First-principles data

When rhombohedral CaAg2Al in R-3m is calculated with r²SCAN, the CIE L* is 82, the a* coordinate in CIELAB color space is 7, the CIE b* is 11 and the chroma C* is 13.

We ran r²SCAN+rVV10 on rhombohedral BaAcSbTe in R3m and found that its electron effective mass m* is 0.31 mₑ.

When ScAm2TaO7 in Imma is calculated with r²SCAN, the mean atoms-in-molecules (AIM) basin volume for Sc is 8.5 Å³, the mean atoms-in-molecules (AIM) basin volume for Am is 17.4 Å³, the mean atoms-in-molecules (AIM) basin volume for Ta is 9.0 Å³ and the mean atoms-in-molecules (AIM) basin volume for O is 13.3 Å³.

When orthorhombic Ag3NbCl8 in C222 is calculated with r²SCAN with spin–orbit coupling, the valence-band spin splitting Δv is 5 meV, the conduction band spin-splitting energy is 0.00 meV and the SOC-induced spin-splitting parameter α (conduction band) is 0.05 eV Å.

We ran r²SCAN on AuInAl in P4/nmm and found that its computed electronic band gap is 0.0 eV.

When BaPdTeO6 in P312 is calculated with r²SCAN, the shear elastic modulus is 41.2 GPa, the Young's modulus of elasticity is 109 GPa, the Poisson's ratio (μ) is 0.32, the theoretical density is 5.63 g/cc, the bulk modulus is 95.6 GPa and the Ranganathan–Ostoja-Starzewski anisotropy index is 0.82.

When rhombohedral Pa2O4F in R-3m is calculated with HSE, the computed Eg (one spin channel) is 5.55 eV.

When orthorhombic Sc3AsSe2 in Immm is calculated with r²SCAN, the real part of the dielectric constant at a wavelength of 633 nm is 2.4 and the imaginary permittivity ε″ at 633 nm is 2.9.

When orthorhombic TaO2Cl in Cmcm is calculated with r²SCAN+rVV10, the Ta 5d electron count per atom (filled states) is 2.3, the VBM-referenced center of mass of the occupied Ta 5d partial DOS is -3.98 eV, the O 2p electron count per atom (filled states) is 4.8, the VBM-referenced center of mass of the occupied O 2p partial DOS is -3.11 eV, the Cl 3p electron count per atom (filled states) is 5.4 and the VBM-referenced center of mass of the occupied Cl 3p partial DOS is -1.38 eV.

We ran r²SCAN on Ni3Au2Al2 in R-3m and found that its worst-axis ρ0λ is 9.50 ×10⁻¹⁶ Ω m².

When rhombohedral Ni(SO4)2 in R3 is calculated with r²SCAN+U, the magnetic moment is 0.2 μB/atom.

We ran r²SCAN on cubic Nb6AlTe in Pm-3 and found that its N(EF) with SOC is 1.27 per eV per atom.

When monoclinic Y2PdGa in P21/m is calculated with r²SCAN, the small-sphere absorption in water over the 400–700 nm range is 27 μm²/μm³ and the small-sphere absorption in water over the 700–1350 nm range is 5.4 μm²/μm³.

We ran r²SCAN+rVV10 on Ba4Se3Br in I4/mmm and found that its mean Bader charge on barium atoms is 1.36 e, its mean Bader charge on selenium atoms is -1.51 e and its mean Bader charge on bromine atoms is -0.90 e.

We ran r²SCAN+rVV10 on triclinic Ca(OH)I·4H2O in P-1 and found that its magnitude of e²qQ/h at the I site is 133 MHz and its highest nuclear quadrupole resonance frequency of iodine is 35.9 MHz.

We ran r²SCAN on hexagonal ErZnIn in P63/mmc and found that its bulk modulus B is 74 GPa.